With r²SCAN, we obtain for GeMgO6Sc2 (space group #146) a lowest zone-centre optic mode frequency (negative when imaginary) of 207.8 cm-1, an average electronic part of the relative permittivity of 3.983, an orientationally averaged refractive index in the long-wavelength limit of 1.996 and an optical birefringence (extraordinary minus ordinary) of -0.052.

With PET-OMat-S (machine-learned potential), we obtain for Ga3AlPSb3 (space group Cm) (+2% biaxial strain in the (010) plane) a lowest zone-centre optic mode frequency (negative when imaginary) of 48.18 cm-1.

Calculations on Ti2Ta (space group Cmcm) with GGA-PBEsol yield a lowest zone-centre optic mode frequency (negative when imaginary) of 37.75 cm-1.

With PET-OMat-S (machine-learned potential), we obtain for Ga2Ge3InLa3Y3 (space group #5) (biaxially strained by -3% in the (001) plane) a lowest zone-centre optic mode frequency (negative when imaginary) of 62.79 cm-1.